Task: estimate the DFT (r2SCAN) result for an In atom (bonded to 6 O; 3.70 Å from the defect) at an O vacancy (charge +2; the missing O was bonded to 1 In, 2 Ga and 1 Zn; nearest metals Zn at 2.4 Å, Ga at 2.5 Å, In at 2.8 Å, Ga at 2.9 Å and Ga at 3.5 Å) in a-InGaZnO (In:Ga:Zn = 3:2:1) (remark: not checked against measurements; a learned potential made the glass; without the cell's charged background, about 0.2 eV higher per unit of positive charge; with the core hole its sign may differ).
Answer: initial-state In 1s core-level binding energy shift relative to the In average in the defect-free film 0.69 eV and In 1s binding energy shift in the initial-state approximation, relative to the same atom without the defect 0.18 eV

Task: estimate the DFT (r2SCAN) result for an In atom (bonded to 6 O; 2.74 Å from the defect) at interstitial H (charge +1; as a hydroxyl; nearest metals Zn at 2.3 Å, Zn at 2.4 Å, In at 2.7 Å, Zn at 2.9 Å and Zn at 3.2 Å) in amorphous In-Zn oxide (In:Zn = 1:3) (remark: not checked against measurements; a learned potential made the glass; includes a lasting rearrangement of the glass; without the cell's charged background, about 0.2 eV higher per unit of positive charge; with the core hole its sign may differ).
Answer: initial-state In 1s core-level binding energy shift relative to the In average in the defect-free film -0.04 eV and In 1s binding energy shift in the initial-state approximation, relative to the same atom without the defect -0.01 eV

Q: What does DFT (r2SCAN) give for an In atom (bonded to 5 O; 2.87 Å from the defect) at interstitial H (charge -1; as a hydroxyl; nearest metals In at 2.4 Å, Zn at 2.5 Å, In at 2.7 Å, In at 2.9 Å and In at 2.9 Å) in amorphous In-Zn oxide (In:Zn = 5:1) (remark: not checked against measurements; a learned potential made the glass; it may ionize in a larger cell; metals trap two of the electrons, and in HSE06 such forms are almost never as stable as charge +1; without the cell's charged background, about 0.2 eV higher per unit of positive charge; with the core hole its sign may differ)?
A: The initial-state In 1s core-level binding energy shift relative to the In average in the defect-free film is 0.26 eV and the In 1s binding energy shift in the initial-state approximation, relative to the same atom without the defect is 0.06 eV.

Q: What does DFT (r2SCAN) give for an In atom (bonded to 6 O; 2.60 Å from the defect) at an O vacancy holding two H (charge +2; as one H on metal and a hydroxyl; the missing O was bonded to 2 In and 2 Zn; nearest metals In at 1.9 Å, Zn at 2.1 Å, Zn at 2.2 Å, In at 2.6 Å and Zn at 3.7 Å) in amorphous In-Ga-Zn oxide (In:Ga:Zn = 5:1:3) (remark: not checked against measurements; a learned potential made the glass; without the cell's charged background, about 0.2 eV higher per unit of positive charge; with the core hole its sign may differ)?
A: The initial-state In 1s core-level binding energy shift relative to the In average in the defect-free film is 0.05 eV and the In 1s binding energy shift in the initial-state approximation, relative to the same atom without the defect is 0.26 eV.

Q: What does DFT (r2SCAN) give for an In atom (bonded to 5 O; 3.51 Å from the defect) at an O vacancy holding one H (charge -1; as H on metal; the missing O was bonded to 1 In, 1 Ga and 1 Zn; nearest metals Ga at 1.5 Å, In at 1.8 Å, Zn at 2.1 Å, In at 3.6 Å and In at 3.6 Å) in a-InGaZnO (In:Ga:Zn = 2:1:1) (remark: not checked against measurements; a learned potential made the glass; it may ionize in a larger cell; metals trap two of the electrons, and in HSE06 such forms are almost never as stable as charge +1; without the cell's charged background, about 0.2 eV higher per unit of positive charge; with the core hole its sign may differ)?
A: The initial-state In 1s core-level binding energy shift relative to the In average in the defect-free film is -0.12 eV and the In 1s binding energy shift in the initial-state approximation, relative to the same atom without the defect is 0.08 eV.

Q: What does DFT (r2SCAN) give for an In atom (bonded to 5 O; 3.73 Å from the defect) at an O vacancy (charge +2; the missing O was bonded to 4 In; nearest metals In at 2.2 Å, In at 2.5 Å, In at 2.6 Å, In at 2.7 Å and In at 3.1 Å) in a-InGaZnO (In:Ga:Zn = 3:1:1) (remark: not checked against measurements; a learned potential made the glass; without the cell's charged background, about 0.2 eV higher per unit of positive charge; with the core hole its sign may differ)?
A: The initial-state In 1s core-level binding energy shift relative to the In average in the defect-free film is 0.07 eV and the In 1s binding energy shift in the initial-state approximation, relative to the same atom without the defect is 0.17 eV.

Q: What does DFT (r2SCAN) give for an In atom (bonded to 6 O; 3.01 Å from the defect) at interstitial H (charge -1; as H on metal; nearest metals In at 1.8 Å, In at 2.6 Å, In at 2.9 Å, In at 3.0 Å and In at 3.1 Å) in a-InGaZnO (In:Ga:Zn = 10:1:1) (remark: not checked against measurements; a learned potential made the glass; the structure isn't a minimum in HSE06; usually not the lowest form at this charge; without the cell's charged background, about 0.2 eV higher per unit of positive charge; with the core hole its sign may differ)?
A: The initial-state In 1s core-level binding energy shift relative to the In average in the defect-free film is 0.09 eV and the In 1s binding energy shift in the initial-state approximation, relative to the same atom without the defect is 0.36 eV.

Task: estimate the DFT (r2SCAN) result for an In atom (bonded to 4 O and 1 H; to 5 O without the defect; 1.82 Å from the defect) at an O vacancy with one H 4.3 Å away (charge -1; as H on metal; the missing O was bonded to 2 In and 1 Ga; the metals nearest to the vacant site are In at 1.8 Å, In at 2.0 Å, In at 2.2 Å, In at 2.3 Å and In at 3.8 Å) in amorphous In-Ga mixed oxide with a molar In-to-Ga ratio of 2:1 (remark: not checked against measurements; a learned potential made the glass; it may ionize in a larger cell; metals trap two of the electrons, and in HSE06 such forms are almost never as stable as charge +1; without the cell's charged background, about 0.2 eV higher per unit of positive charge; with the core hole its sign may differ).
Answer: initial-state In 1s core-level binding energy shift relative to the In average in the defect-free film 0.24 eV and In 1s binding energy shift in the initial-state approximation, relative to the same atom without the defect 0.11 eV